DFT results

When Au2MgSe4Si in I-42m is calculated with LDA (remark: doubtful: it includes the strain energy of another functional's geometry), the E_form is -0.32 eV atom⁻¹.
When Ta2TiRh9 in P-3m1 is calculated with optB88-vdW, the density of states within about 0.4 eV of the Fermi energy is 0.687 states/eV per atom.
When ReV3 in P4/mmm is calculated with mBEEF, the density of states within about 0.2 eV of the Fermi energy is 0.840 states/eV per atom and the ⟨vF⟩ is 4.855 10⁵ m/s.
When Ag2HgS3SeSn in Cm (uniaxially strained by -2% along [010]) is calculated with r2SCAN, the longest Sn–neighbour distance in the first coordination sphere is 2.554 Å and the mean strain normal to the load axis is 0.671 %.
We ran HSE06 on TaNbCuAl3 in R3m (-2% uniaxial strain along [1-100]) and found that its E_strain is 6.156 meV per atom and its uniaxial tensile stress (negative in compression) is -6.513 GPa.
We ran rVV10 on Br2Cl2In2Sn in C2/m and found that its mean distance between the tin site and the 6 closest atoms is 2.908 Å.
We ran r2SCAN on F6NiSn in R-3 (pressure: 2.5 GPa) (remark: without LO-TO splitting) and found that its highest optical phonon frequency at Γ is 615 cm⁻¹.
When GeS2Sr in R-3m is calculated with GLLB-SC, the theoretical minimum vertical band gap is 2.923 eV.
When IrTa2W in Fm-3m is calculated with SevenNet-l3i5 (machine-learned potential), the E_form is -0.34 eV atom⁻¹.
When PTe in I4/mmm is calculated with HSEsol, the density of states within about 0.2 eV of the Fermi energy is 0.287 states/eV per atom and the ⟨vF⟩ is 12.55 10⁵ m/s.
When YZn2 in Imma is calculated with PBEsol+U, the theoretical bandgap energy is 0.00 eV.
When LiAgGa2S4 in I-42m is calculated with PET-MAD-S 1.6 (machine-learned potential) (remark: without LO-TO splitting), the highest optical phonon frequency at Γ is 397 cm⁻¹.
We ran r2SCAN on Br4Cl2K2Ti in I4/mmm (remark: doubtful) and found that its mh* (harmonic average over directions) is 1.084 m_e.
We ran HSE06 on GeSc2Se in C2/m and found that its theoretical bandgap energy is 0.00 eV.
When Cd3Mg2S3Se2 in R3m is calculated with OFR2, the mh* (harmonic average over directions) is 0.406 m_e.
When MnCo2Al4 in R-3m is calculated with HSE06 (remark: not the ground state), the C13 is 63.49 GPa, the C33 is 262.6 GPa, the C44 is 71.98 GPa, the maximum atom-resolved spin moment is 3.811 μB, the νH is 0.245 and the longitudinal sound velocity vl (polycrystalline) is 7.053 km s⁻¹.